Calculated properties

Within r2SCAN meta-GGA, Re migration by the interstitial mechanism in TaSi2 in P6222 is found to have a magnetic moment of Re (at the transition state) of 0 μB, a relaxation volume (at the transition state) of 21.4 Å³, a shortest Re-Si distance (at the transition state) of 2.28 Å and a shortest Re-Ta distance (at the transition state) of 2.56 Å.